DFT results

optB86b-vdW gives the Sb_Pt defect in AsCuPtS₂ (Cmc2₁) (on 1 of 6 sublattice sites) a DOS within ~0.4 eV of EF of 0.228 states/eV per atom. DFT (PBEsol) predicts that ordered Hf₀.₂₅Ti₀.₇₅Si (Pm) has a DOS within ~0.4 eV of EF of 0.381 states/eV per atom. r²SCAN+SOC predicts that CN₄Nb₄W (P3m1) has a DOS within ~0.4 eV of EF of 0.206 states/eV per atom. DFT (PBEsol) gives the W_V defect in V₂NbC₃ (vanadium niobium carbide) (P3̄m1) (x_W = 12.5%) a DOS within ~0.4 eV of EF of 0.493 states/eV per atom.